mBJ run on ordered MgS0.5Se0.5 [R-3m] finished: mean electron effective mass = 0.36 m_e
LDA run on Sb2Ge3O9 [P63/m] finished: mean electron effective mass = 1.15 m_e
GLLB-SC run on Cd6SeSTe4 [P3] finished: mean electron effective mass = 0.10 m_e
GGA-PBE run on ordered InAs0.25P0.75 [Cm] (remark: doubtful: the gap is so narrow that the bands may be inverted) finished: mean electron effective mass = 0.02 m_e
GGA-PBE run on Cd8TeSe6S [F-43m] finished: mean electron effective mass = 0.05 m_e
PBE+D3(BJ) run on Cu2WS2Se2 [Fmm2] (remark: doubtful) finished: mean electron effective mass = 1.14 m_e
GGA-PBEsol run on Ba2GeSe2TeS [Pm] (remark: doubtful) finished: mean electron effective mass = 0.36 m_e
GGA-PBE run on In2Ga4ScAlO12 [P1] finished: mean electron effective mass = 0.25 m_e
r²SCAN run on 1T-HfS2 [P-3m1], sheet, 3 layers finished: mean electron effective mass = 0.45 m_e
RPBE run on Na2TaNbO6 [R3] finished: mean electron effective mass = 0.74 m_e
MS2 run on CdI2-type tin diselenide, 2D sheet, 1L finished: mean electron effective mass = 0.33 m_e
GGA-PBEsol run on ZrSnGeSiO8 [I-4] finished: mean electron effective mass = 0.37 m_e
GGA-PBE run on ordered Sc0.5In0.5N [P4/mmm] finished: mean electron effective mass = 0.12 m_e
LDA run on In4AlGaSe3S3 [Cm] (remark: doubtful) finished: mean electron effective mass = 0.30 m_e
LDA run on alpha-ZrNI [Pmmn], sheet, 1 layer finished: mean electron effective mass = 0.25 m_e
GGA-PBEsol run on Ag4SeSO8 [F222] finished: mean electron effective mass = 0.42 m_e
GGA-PBEsol run on YAl2InN4 [P2/m] finished: mean electron effective mass = 0.31 m_e
LDA run on MoTeSe [C2/m], sheet, 1 layer (remark: doubtful) finished: mean electron effective mass = 0.56 m_e
LDA run on ordered In0.6Ga0.4P [I-4m2] finished: mean electron effective mass = 0.07 m_e
r2SCAN+D3(BJ) run on Ga2TeSe [P63mc], sheet, 1 layer finished: mean electron effective mass = 0.17 m_e
r²SCAN run on PbZnS2 [R3m] finished: mean electron effective mass = 0.33 m_e
LDA run on ordered Cs0.5Na1.5O [C2/m] finished: mean electron effective mass = 0.32 m_e
GGA-PBE run on CsPbI2Br perovskite [P4/mmm] finished: mean electron effective mass = 0.18 m_e
GGA-PBEsol run on Na3I2Br [P-6m2] finished: mean electron effective mass = 0.29 m_e